{"compound": "gas-phase reaction GeEt2 → GeHEt + C2H4", "method": "CCSD(T)//PBE0-D3(BJ)", "remark": "not checked against measurements", "reaction enthalpy at 298 K [kJ/mol]": 114.9}
{"compound": "T-phase (P42/nmc) HfO2 (101) film with 6 layers of metal ions and vacuum on both sides", "system": "indexed on a 3.6 × 3.6 × 5.2 Å cell, 1×2 cell, bare, doped with 1 Si for Hf per 89 Å² cell, dopants in the outermost cation layer", "method": "one-shot HSE06 on r²SCAN+rVV10 orbitals and geometries", "remark": "not checked against measurements; the doped film is only metastable; the k-mesh can miss a band edge", "ionisation energy (face near the dopants) [eV]": 7.91, "ionisation energy (far face) [eV]": 7.29, "electron affinity (face near the dopants) [eV]": 2.45, "electron affinity (far face) [eV]": 1.83, "computed band gap (counting any surface states) [eV]": 5.45}